Calculated properties

HSE06 run on monoclinic arsenic(III) selenide, arsenic-site ruthenium, on the 4e site with 3 Se neighbours at a mean 2.42 Å (remark: this charge state isn't settled) finished: nearest-neighbour distance d_NN of Ru (neighbour: Se), charge -3 = 2.43 angstrom, Ru off-site displacement, q = -3 = 0.27 angstrom